Formula	System	Theory	Remark	Harmonic wavenumber of the lowest mode in the band [cm-1]	Harmonic wavenumber of the highest mode in the band [cm-1]
Si(111), with one CH3 on each top Si atom	band of the umbrella of CH3 bonded to Si (9 modes per cell), 1.2 nm² cell	r2SCAN+rVV10	-	1231	1269
(101) surface of α-cristobalite SiO2 with 4.9 Q³ silanols/nm²	band of the O-C stretch of CH3 bonded to O (mixed with the skeletal bend at Si bonded to C and three O; 2 modes per cell) at the reacting site after the step O-H* + Si(nPr)(OMe)3 → O-Si(nPr)(OMe)2* + MeOH, 1.6 nm² per periodic cell	r2SCAN+rVV10	such values missed their lab check in r2SCAN+rVV10; the product may have lower forms	1086	1097